{"compound": "hexagonal CsDyO2", "space_group": "P6_3/mmc, No. 194", "method": "a photodiode's simulation (drift-diffusion, with HSE06's gap and AMSET on r²SCAN's bands)", "photodiode bandwidth [GHz]": 6.92, "bandwidth-efficiency product [GHz]": 6.92, "saturation current density [A/cm²]": 1239.9, "quantum efficiency at 213 nm [%]": 100}